Crystal	System	Method	Remark	Hafnium 4f7/2 ionisation energy referred to the adsorbate-free surface's vacuum level after calibration against a single measured line [eV]
HfO2(-111) (monoclinic, hydroxylated, 2.3 terminal OH nm⁻² + 2.3 bridging OH nm⁻²)	Hf atom (in Br3Hf; bonded to 3 Br, and to 3 O of the surface) of reacted HfBr4 (split into Br3Hf (on Hf and O) and Br (on Hf)), adsorbed at an areal density of 0.76/nm²	r2SCAN ΔSCF on r2SCAN+rVV10 geometries	its lab check passed, but had no case like this; its calibration, in a metal, may not carry over; other products may be lower; less sure for a transition metal in a compound	22.18